Computed values

| Crystal | Symmetry | Case | Method | Remark | Calculated max. energy gap near E$_F$ [eV] |
|---|---|---|---|---|---|
| PbGe$_2$Br$_6$ | No. 166 | neutral germanium interstitial, 36 atoms per supercell | evGW0@PBEsol | doubtful | 1.572 |